The H-O pair (interstitial H and interstitial O) in cubic Cu (copper) (space group Fm-3m) (supercell of 108 sites, d(H–O) = 5.08 Å, no host neighbors in common, CN(H–Cu) = 6, CN(O–Cu) = 6) was studied in r²SCAN, where its change in relaxation volume upon pair formation equals -0.1 Å3, its max. displacement of a matrix atom equals 0.19 Å, its net Bader charge of hydrogen equals -0.28 e, its shortest H-Cu interatomic distance equals 1.81 Å, its net Bader charge of oxygen equals -1.14 e and its shortest O-Cu interatomic distance equals 1.96 Å.
The Al-F pair (Al on Mo's site and F off-centre on a vacant Mo site) in cubic Mo (molybdenum) (space group Im-3m) (108-site cell, d_pair = 2.45 Å, site-to-site distance 2.73 Å, 1 host neighbor in common, CN(F–Mo) = 4) was studied in r²SCAN, where its change in relaxation volume upon pair formation equals 0.2 Å3, its max. displacement of a matrix atom equals 0.10 Å, its net Bader charge of aluminum equals 1.02 e, its shortest Al-Mo interatomic distance equals 2.69 Å, its off-centre shift of aluminum relative to its lattice site equals 0.09 Å and its net Bader charge of fluorine equals -0.81 e.
Within r²SCAN, the B-O pair (interstitial B and interstitial O) in cubic Al (aluminum) (space group Fm-3m) (supercell of 108 sites, d(B–O) = 5.19 Å, no host neighbors in common, CN(B–Al) = 6, CN(O–Al) = 4) is found to have a change in relaxation volume upon pair formation of -0.1 Å3, a max. displacement of a matrix atom of 0.15 Å, a net Bader charge of boron of -3.64 e, a shortest B-Al interatomic distance of 2.11 Å, a net Bader charge of oxygen of -1.86 e and a shortest O-Al interatomic distance of 1.87 Å.
The Al-O pair (Al on Ir's site and O off-centre on a vacant Ir site) in cubic Ir (iridium) (space group Fm-3m) (separated by 1.79 Å, their lattice sites by 2.72 Å, no host atom adjacent to both, 2 Ir around O, 108-site supercell) was studied in r²SCAN, where its change in relaxation volume upon pair formation equals 0.2 Å3, its max. displacement of a matrix atom equals 0.14 Å, its net Bader charge of aluminum equals 2.30 e, its shortest Al-Ir interatomic distance equals 2.60 Å, its off-centre shift of aluminum relative to its lattice site equals 0.15 Å and its net Bader charge of oxygen equals -1.09 e.
The N-O pair (interstitial N and interstitial O) in cubic Rh (rhodium metal) (space group Fm-3m) (supercell of 108 sites, d(N–O) = 3.20 Å, no host neighbors in common, CN(N–Rh) = 4, CN(O–Rh) = 4) was studied in r²SCAN, where its change in relaxation volume upon pair formation equals 2.3 Å3, its max. displacement of a matrix atom equals 0.28 Å, its net Bader charge of nitrogen equals -0.78 e, its shortest N-Rh interatomic distance equals 1.86 Å, its net Bader charge of oxygen equals -0.85 e and its shortest O-Rh interatomic distance equals 1.91 Å.